DSH gives wurtz-stannite Cu₂ZnSiS₄ (under 5 GPa) a theoretical Eg of 3.45 eV. As measured, Cu2ZnSiS4 (wurtz-stannite, Pmn21) at ambient pressure has a band gap of 2.97 eV (300 K, indirect).
r²SCAN predicts that VNbC₂ (R-3m, rhombohedral) has a theoretical Eg of 0.00 eV.
r²SCAN gives Ba₂MgCdZn₂Se₆ (C2/m, monoclinic) (+1.6% biaxial strain in (010), no Poisson relaxation) a theoretical Eg of 2.43 eV.
WC gives Au2InSn (I-4m2) a theoretical Eg of 0.00 eV.